First-principles data

Formula & Space group & System & Method & Remark & Oxygen-17 hyperfine interaction tensor eigenvalue closest to zero [MHz] & Intermediate-magnitude principal value of the ¹⁷O hyperfine tensor [MHz] & Largest-magnitude principal value of the ¹⁷O hyperfine tensor [MHz] & Core contribution to the ¹⁷O Fermi contact term [MHz] \\
\hline
m-ZrO2 & - & Cr dopant on a Zr site, charge +1, spin 1/2, about C1 symmetry, nucleus: O with 1 Cr at 2.03 Å and 3 Zr at 2.18 to 2.55 Å, 2.03 Å from the atom with the most spin & HSE06 & - & 3.29 & -8.50 & 14.3 & -1.81 \\
HfO2 & Pca21 & In on Hf's site, charge +1, spin 1, about C1 symmetry, nucleus: O with 3 Hf at 2.04 to 2.25 Å, 2.42 Å from the atom with the most spin & HSE06 & a lower, rearranged state exists; the electron may be partly the host's own & 0.79 & 1.96 & -49.1 & 14.6 \\